First-principles data

| formula | symmetry | case | method | result |
|---|---|---|---|---|
| CsCl-type AlSc | - | in the unit cell of ScPt | DFT-LDA | D(E) averaged from about 0.2 eV below to about 0.2 eV above E_F 0.350 states/eV per atom; isotropic shear modulus μ (Hill approximation) 57.50 GPa; modulus of elasticity (Hill average) 147.9 GPa; elastic stiffness coefficient c11 137.7 GPa; elastic stiffness coefficient c12 103.6 GPa; elastic stiffness coefficient c44 121.6 GPa |
| orthorhombic Os2ThB2 | Fddd | (010) plane strained biaxially by +0.5% | r2SCAN+SOC | D(E) averaged from about 0.2 eV below to about 0.2 eV above E_F 0.291 states/eV per atom |
| NiCuAl | I4mm | +2% biaxial strain in the (100) plane, other dimensions held | SCAN | D(E) averaged from about 0.2 eV below to about 0.2 eV above E_F 0.452 states/eV per atom; Fermi velocity averaged over the Fermi surface 6.485 10⁵ m/s |
| trigonal SnVS2Se2 | P3m1 | (0001) plane strained biaxially by -1.6% | rev-vdW-DF2 | D(E) averaged from about 0.2 eV below to about 0.2 eV above E_F 0.348 states/eV per atom; spin polarization ratio near the Fermi energy 70.98 %; highest spin moment of any atom 1.150 μB; strain energy E_s 4.992 meV per atom; average in-plane normal stress (+ tensile, − compressive) -2.335 GPa |
| Ru2PtNi | P4/mmm | +2.4% uniaxial strain along [100], other dimensions held | r2SCAN+rVV10 | D(E) averaged from about 0.2 eV below to about 0.2 eV above E_F 1.578 states/eV per atom; Fermi velocity averaged over the Fermi surface 3.212 10⁵ m/s |
| tetragonal GeIn2S2Te2 | I-4m2 | - | r²SCAN | D(E) averaged from about 0.2 eV below to about 0.2 eV above E_F 0.282 states/eV per atom |
| monoclinic Cu5Pt | C2/m | - | GGA-PBEsol | D(E) averaged from about 0.2 eV below to about 0.2 eV above E_F 0.328 states/eV per atom |
| orthorhombic CoLaO3 | Imma | - | GGA-PBEsol | D(E) averaged from about 0.2 eV below to about 0.2 eV above E_F 0.738 states/eV per atom; spin polarization ratio near the Fermi energy -67.35 %; highest spin moment of any atom 1.095 μB |